Calculated properties

Compound & Functional & Length of the newly formed W–O bond in the first product [angstrom] & Mayer bond order between the newly bonded W and O atoms in the first product & Hirshfeld partial charge on the W atom of the first product [e] & H-C distance (new bond, second product) [angstrom] & Mayer bond order of the new H-C bond in the second product \\
\hline
reaction of W(CH$_{3}$)$_{6}$ with CH$_{3}$OH to form W(CH$_{3}$O)(CH$_{3}$)$_{5}$ and CH$_{4}$ in the gas phase & ωB97X-D3(BJ) & 1.86 & 1.13 & 0.66 & 1.10 & 1.00 \\